Compound & Symmetry & Case & Functional & Remark & Ionization energy [eV] \\
\hline
AgAlTeS & Cc & (110) surface, ending in Ag over Te, from the bulk band edges & HSE06 & - & 5.87 \\
rhombohedral CoSc$_{7}$I$_{12}$ & R$\bar{3}$ & (10$\bar{1}$0) surface plane, outermost layer I, subsurface I, I (out of ScI), Sc (out of ScI), I, Sc, I, I, Sc and CoSc, from the bulk band edges & r2SCAN+rVV10 & - & 4.50 \\
HfGe2O6 & C2/c & (110) surface, ending in GeO2 over O, from the bulk band edges & HSE06 & - & 9.15 \\
triclinic C$_{34}$H$_{18}$O$_{20}$Sr$_{5}$ & P$\bar{1}$ & (001) surface plane, outermost layer 2 H, subsurface half a layer of H, 2 C and 2 C, from the bulk band edges & HSE06 & - & 6.25 \\
monoclinic Co$_{2}$(OH)$_{3}$Cl (cobalt hydroxychloride) & C2/m & (31$\bar{1}$) surface plane, outermost layer OHCl, subsurface 2 Co, from the bulk band edges & HSE06 & - & 7.35 \\
cubic TiFeRhAl & F$\bar{4}$3m & (111) surface plane, outermost layer Fe, subsurface Al, from the bulk band edges & HSE06 & - & 4.17 \\
AgPb4O4Cl & P4/n & (101) surface, ending in Pb over OCl and AgPb, from the bulk band edges & HSE06 & - & 5.98 \\
triclinic Ag$_{3}$SbF$_{12}$ & P$\bar{1}$ & (001) surface plane, outermost layer F, subsurface F and F, from the bulk band edges & HSE06 & - & 9.69 \\
Na3NiH5 & Cmcm & (100) surface, ending in NaH over NaNiH3, from the bulk band edges & HSE06 & - & 2.38 \\
hexagonal ScAl$_{3}$C$_{3}$ & P6$_{3}$/mmc & (10$\bar{1}$0) surface plane, outermost layer Al$_{2}$C (out of Al$_{3}$C$_{3}$), subsurface AlC$_{2}$ (out of Al$_{3}$C$_{3}$) and 2 Sc, from the bulk band edges & r2SCAN & - & 3.94 \\
inverse perovskite potassium auride oxide & - & (210) surface plane, outermost layer KAu, subsurface K$_{2}$O, from the bulk band edges & r2SCAN+rVV10 & - & 2.73 \\
SmCrS3 & Pnma & (001) surface, ending in S over Sm, from the bulk band edges & r2SCAN & 4f levels left out & 5.10 \\
cubic ordered In$_{0.75}$Ga$_{0.25}$P & P$\bar{4}$3m & (110) surface plane, outermost layer InGaP$_{2}$, subsurface P, from the bulk band edges & HSE06 & - & 5.71 \\
trigonal SrMg$_{2}$As$_{2}$ & P$\bar{3}$m1 & (10$\bar{1}$1) surface plane, outermost layer Mg, subsurface As, from the bulk band edges & HSE06 & - & 4.05 \\
scheelite-type AgTcO4 & I41/a & (101) surface, ending in Ag over O, from the bulk band edges & r2SCAN & - & 6.73 \\
triclinic KNa$_{2}$P$_{3}$O$_{9}$ & P$\bar{1}$ & (001) surface plane, outermost layer O, subsurface 2 O, from the bulk band edges & r2SCAN & - & 7.00 \\
monoclinic MgGa$_{4}$O$_{7}$ & C2/c & (31$\bar{1}$) surface plane, outermost layer 2 O, subsurface Ga$_{2}$O, from the bulk band edges & HSE06 & - & 8.63 \\
Mg3WO6 & R-3 & (11-20) surface, ending in O over Mg, from the bulk band edges & r2SCAN & - & 7.21 \\
monoclinic Ca$_{5}$SnTe$_{6}$ & C2/m & (131) surface plane, outermost layer Ca$_{5}$SnTe$_{6}$, subsurface Ca$_{5}$SnTe$_{6}$, from the bulk band edges & r2SCAN+rVV10 & - & 4.67 \\
tetragonal Cu$_{2}$MgSiS$_{4}$ & I$\bar{4}$2m & (103) surface plane, outermost layer Cu, subsurface S, from the bulk band edges & HSE06 & - & 6.03 \\
monoclinic ordered AgGaTe$_{1.5}$S$_{0.5}$ & C2 & (11$\bar{1}$) surface plane, outermost layer S, subsurface Ga, from the bulk band edges & r2SCAN+rVV10 & - & 5.39 \\
monoclinic Au$_{3}$SnP$_{7}$ & P2$_{1}$/m & (010) surface plane, outermost layer half a layer of AuSnP, subsurface Au, from the bulk band edges & HSE06 & - & 4.69 \\
β-K2SO4-type dicesium zinc tetrachloride & - & (100) surface plane, outermost layer Cl, subsurface Cs, from the bulk band edges & r2SCAN+rVV10 & - & 6.48 \\
tetragonal Ag$_{3}$Ga$_{2}$AlSe$_{6}$ & I$\bar{4}$ & (105) surface plane, outermost layer Ag, subsurface Se, Ag, GaSe, Se, GaSe, Ag, Se, Ag and AlSe, from the bulk band edges & HSE06 & - & 6.05 \\